First-principles data

aqueous Si(OH)3-OSiH3 + H3PO4 + H3O⁺ reaction (Si–O cleavage, SiO2 cluster model), 3 further explicit waters, etchant at 1 mol/L, its parts already together, associative path by ωB97M-V/SMD//B3LYP-D4 (remark: this method missed its lab check) -> electronic energy of the product complex relative to the isolated reactants -30.5 kJ/mol
Ge–Ge bond scission by aqueous OH⁻ in Ge(GeH3)(SiH3)(OH)-GeH3 (SiGe cluster model), 3 further explicit waters, etchant at 1 mol/L, associative path by ωB97M-V/SMD//B3LYP-D4 (remark: this method missed its lab check) -> electronic energy of the product complex relative to the isolated reactants -41.4 kJ/mol
aqueous cleavage of the Si-O bond of Si(OH)3-OH by NH2OH (by its O), 3 further explicit waters, etchant at 1 mol/L, associative path by ωB97M-V/SMD//B3LYP-D4 (remark: this method missed its lab check) -> electronic energy of the product complex relative to the isolated reactants -33.4 kJ/mol
wet-etch step in which aqueous HF2⁻ breaks the Si(OH)F-Si bond on a Si(100)-like edge of the H-capped Si10 cage, 3 further explicit waters, etchant at 1 mol/L, associative path by ωB97M-V/SMD//B3LYP-D4 (remark: this method missed its lab check) -> electronic energy of the product complex relative to the isolated reactants -179.4 kJ/mol
HF-induced splitting of Si(OSiH3)F2-OSiH3 (SiO2 model cluster) at its Si–O bond under aqueous conditions, 3 further explicit waters, etchant at 1 mol/L, associative path by ωB97M-V/SMD//B3LYP-D4 (remark: this method missed its lab check) -> electronic energy of the product complex relative to the isolated reactants -39.0 kJ/mol
the aqueous cleavage of the Si-O bond of Si(OSiH3)(OH)2-OSiH3 (a cluster model of SiO2) by acid hydrolysis with H3O⁺, 3 further explicit waters, etchant at 1 mol/L, associative path by ωB97M-V/SMD//B3LYP-D4 (remark: this method missed its lab check; probably too high, as the hydronium must stay beside the bond) -> electronic energy of the product complex relative to the isolated reactants -19.4 kJ/mol
aqueous cleavage of the Si-O bond of Si(OH)-O at a corner of the prism Si6O9, on the edge between its two triangles, whose other corners bear H (a cluster model of SiO2) by acid hydrolysis with H3O⁺, 3 further explicit waters, etchant at 1 mol/L, associative path by ωB97M-V/SMD//B3LYP-D4 (remark: this method missed its lab check; probably too high, as the hydronium must stay beside the bond) -> electronic energy of the product complex relative to the isolated reactants -27.4 kJ/mol
the aqueous cleavage of the Si-N bond of SiF3-N(SiH3)2 (a cluster model of silicon nitride) by H3PO4 with H3O⁺, 3 further explicit waters, etchant at 1 mol/L, its parts already together, associative path by ωB97M-V/SMD//B3LYP-D4 (remark: this method missed its lab check) -> electronic energy of the product complex relative to the isolated reactants -79.7 kJ/mol
the aqueous cleavage of the Si-F bond of Si(OH)3-F by water (helped by NH3), 3 further explicit waters, etchant at 1 mol/L, associative path by ωB97M-V/SMD//B3LYP-D4 (remark: this method missed its lab check) -> electronic energy of the product complex relative to the isolated reactants -78.9 kJ/mol
H2SO4-induced splitting of In(OH)2(H2O)-OIn(OH)2(H2O) (In2O3 model cluster) at its In–O bond under aqueous conditions, 3 further explicit waters, etchant at 1 mol/L, its parts already together, a path on which the metal first binds the new group by ωB97M-V/SMD//B3LYP-D4 (remark: this method missed its lab check; includes the metal's uptake of water; the metal may hold too few waters; forms with a further bridge, which can be much lower, were left out) -> electronic energy of the product complex relative to the isolated reactants -195.6 kJ/mol
HF2⁻ attack on Si(OSiH3)3–H (molecular model of native silicon oxide) in water with rupture of the Si–H bond, 3 further explicit waters, etchant at 1 mol/L, associative path by ωB97M-V/SMD//B3LYP-D4 (remark: this method missed its lab check) -> electronic energy of the product complex relative to the isolated reactants -137.4 kJ/mol
Si-N bond breaking by H2O (aqueous, Si3N4 cluster model Si(NH2)3-NHSi(NH2)3), 3 further explicit waters, in pure water, associative path by ωB97M-V/SMD//B3LYP-D4 (remark: this method missed its lab check) -> electronic energy of the product complex relative to the isolated reactants -112.8 kJ/mol
the aqueous cleavage of the In-N bond of In(OH)2(H2O)-NHIn(OH)2(H2O) (a cluster model of InN) by H3PO4, 3 further explicit waters, etchant at 1 mol/L, a path on which the metal first binds the new group by ωB97M-V/SMD//B3LYP-D4 (remark: this method missed its lab check; includes the metal's uptake of water; the metal may hold too few waters; forms with a further bridge, which can be much lower, were left out) -> electronic energy of the product complex relative to the isolated reactants -167.9 kJ/mol
the aqueous cleavage of the Ga-As bond of GaCl2(H2O)-AsH2 (a cluster model of GaAs) by HCl, 3 further explicit waters, etchant at 1 mol/L, its parts already together, a path on which the metal first binds the new group by ωB97M-V/SMD//B3LYP-D4 (remark: this method missed its lab check; includes the metal's uptake of water; the metal may hold too few waters) -> electronic energy of the product complex relative to the isolated reactants -65.7 kJ/mol
Si-Si scission by OH⁻(aq) (Si model cluster: Si(SiH3)(OH)2-SiH3), 3 further explicit waters, etchant at 1 mol/L, associative path by ωB97M-V/SMD//B3LYP-D4 (remark: this method missed its lab check) -> electronic energy of the product complex relative to the isolated reactants -185.6 kJ/mol
the aqueous cleavage of the Ge-O bond of Ge(OH)3-OGeH3 (a cluster model of GeO2) by HF2⁻, 3 further explicit waters, etchant at 1 mol/L, associative path by ωB97M-V/SMD//B3LYP-D4 (remark: this method missed its lab check) -> electronic energy of the product complex relative to the isolated reactants -92.7 kJ/mol
H3PO4-aided B-O hydrolysis step in the aqueous etching of borosilicate glass (cluster model B(OH)F-OSi(OH)3), 3 further explicit waters, etchant at 1 mol/L, associative path by ωB97M-V/SMD//B3LYP-D4 (remark: this method missed its lab check) -> electronic energy of the product complex relative to the isolated reactants -53.8 kJ/mol
the aqueous cleavage of the Si-O bond of Si(OSiH3)F2-OSiH3 (a cluster model of SiO2) by H3PO4, 3 further explicit waters, etchant at 1 mol/L, associative path by ωB97M-V/SMD//B3LYP-D4 (remark: this method missed its lab check) -> electronic energy of the product complex relative to the isolated reactants -24.1 kJ/mol
aqueous cleavage of the Si-Ge bond of Si(OSiH3)3-GeH3 (a cluster model of SiGe under its native oxide) by water, 3 further explicit waters, in pure water, associative path by ωB97M-V/SMD//B3LYP-D4 (remark: this method missed its lab check) -> electronic energy of the product complex relative to the isolated reactants -128.5 kJ/mol
HF-induced splitting of Si(OH)3-OSi(OSiH3)3 (SiO2 model cluster) at its Si–O bond under aqueous conditions, 3 further explicit waters, etchant at 1 mol/L, associative path by ωB97M-V/SMD//B3LYP-D4 (remark: this method missed its lab check) -> electronic energy of the product complex relative to the isolated reactants -49.6 kJ/mol
aqueous cleavage of the Si-Si bond of SiH(OSiH3)2-SiH3 (a cluster model of silicon's native oxide) by water, 3 further explicit waters, in pure water, associative path by ωB97M-V/SMD//B3LYP-D4 (remark: this method missed its lab check) -> electronic energy of the product complex relative to the isolated reactants -150.9 kJ/mol
aqueous cleavage of the Si-P bond of SiH2(OH)-PH2 (a cluster model of phosphorus-doped silicon) by OH⁻, 3 further explicit waters, etchant at 1 mol/L, associative path by ωB97M-V/SMD//B3LYP-D4 (remark: this method missed its lab check) -> electronic energy of the product complex relative to the isolated reactants -137.3 kJ/mol
Si-C bond breaking by HF2⁻ in the water-solvated SiF3-CH3 cluster model of a low-permittivity organosilicate, 3 further explicit waters, etchant at 1 mol/L, associative path by ωB97M-V/SMD//B3LYP-D4 (remark: this method missed its lab check) -> electronic energy of the product complex relative to the isolated reactants -148.7 kJ/mol
hydrolysis of the Si–Ge bond in the SiGe cluster model Si(OH)3-GeH3 by H2O in aqueous solution, 3 further explicit waters, in pure water, associative path by ωB97M-V/SMD//B3LYP-D4 (remark: this method missed its lab check) -> electronic energy of the product complex relative to the isolated reactants -129.7 kJ/mol